DD-PBE0 on HSE06 geometries run on silicon (Si), interstitial silicon (Si_i), charge -1, spin 1/2, about C2v symmetry, nucleus: Si with 4 Si at 2.35 to 2.37 Å, 5.25 Å from the atom with the most spin, mean of 4 alike (remark: probably depends on the cell's size; sensitive to the k-mesh) finished: Voronoi atomic spin population ρ = 0.016 electrons
PBEsol on HSE06 geometries run on 4H-silicon carbide, hydrogen-nitrogen pair (H_i–N_i), 4H polytype, charge +1, spin 1/2, about Cs symmetry, nucleus: Si with 1 N at 1.77 Å and 3 C at 1.82 to 1.88 Å, 1.77 Å from the atom with the most spin finished: Voronoi atomic spin population ρ = 0.009 electrons